First-principles data

Crystal; Symmetry; Method; Calculated energy gap [eV]
trigonal HgCd₃S₃Se; P3m1, no. 156; HSE06@PBE; 1.32